First-principles data

1. Al$_2$RhSc$_6$ (space group #189): r2SCAN total magnetic moment per atom 0.28 μB/atom
2. Cu$_{16}$MgY$_2$ (space group #160): r2SCAN Drude plasma frequency 4.59 eV, √⟨v_F²⟩ 4.78 ×10⁵ m/s, ρ·λ 12.0 ×10⁻¹⁶ Ω m², plasma frequency along the direction where it is lowest 4.53 eV, maximum plasma frequency 4.70 eV, ρ$_{0λ}$ along the best axis 11.9 ×10⁻¹⁶ Ω m²
3. GaFe$_4$Mn (space group #2): r2SCAN stiffness matrix element C$_{11}$ 228 GPa, stiffness matrix element C$_{12}$ 87.3 GPa, stiffness matrix element C$_{13}$ 84.4 GPa, stiffness matrix element C$_{22}$ 212 GPa, stiffness matrix element C$_{23}$ 115 GPa, stiffness matrix element C$_{33}$ 200 GPa
4. RhCsAs (space group #129): HSE06 theoretical band gap 0.00 eV